First-principles data

r2SCAN predicts that CoNi$_3$Au$_3$In$_3$ (P3m1) has a magnetic moment of 0.15 μB per atom.
r²SCAN+rVV10 gives N-Nb2O5 (C2/m) (+3% biaxial strain in the (100) plane) an electron band mass of 0.67 m₀. Experimentally, Nb2O5 (α) has an electron mass of 4 m_e (oxygen-deficient, n-type, Seebeck effect).
PET-OMat-S (machine-learned potential) gives Lu$_2$Co$_3$NiSi$_4$ (C222) (remark: without LO-TO splitting) a highest-frequency Γ mode without LO–TO splitting of 436 cm^-1.
AM05 predicts that zinc hexafluorotitanate (Fm$\bar{3}$m) has a formation energy of -3.06 eV per atom.
SCAN predicts that GaLuO$_3$ (R3m) has a volume per atom of 12.6 Å³/atom.
PBEsol+SOC predicts that EuNi2In2 (C2/m) has a mean density of states in a window of roughly ±0.2 eV centred on E$_F$ of 1.376 states/eV per atom, a maximum local spin moment of 6.448 μB and a magnitude of the largest atomic orbital magnetic moment of 0.467 μB.
r2SCAN gives KLiAgF$_6$ (P$\bar{3}$1c) a crystal density of 3.238 g/cm^3, a mean nearest-neighbour (NN) spacing of 2.059 Å, a lattice parameter a of 5.225 Å, a unit-cell parameter c of 11.62 Å and an avg. NN distance at the K site (6 neighbors) of 2.628 Å.
r2SCAN gives Ru$_5$Co$_3$PtNi (P4mm) (remark: doubtful: it includes the strain energy of another functional's geometry) a formation energy of 0.21 eV per atom.
PBEsol predicts that Pb$_3$CaO$_4$ (Cmmm) has a volume per atom of 16.5 Å³/atom.
PBEsol predicts that KHSe (Cc) has a calculated direct band gap of 2.668 eV.
HSE06 gives ordered Rh$_5$Sn$_{0.5}$Ge$_{2.5}$ (Pm) (+1.5% biaxial strain in the (001) plane) a mean density of states in a window of roughly ±0.4 eV centred on E$_F$ of 0.381 states/eV per atom.
PET-OMat-S (machine-learned potential) predicts that Co$_3$Sn$_2$Sb (P4/mmm) has a shear modulus (VRH average) of 12.75 GPa, a VRH Young's modulus of 36.68 GPa, a C11 of 129.2 GPa, a C12 of 88.25 GPa, a C13 of 82.63 GPa and a C33 of 127.9 GPa.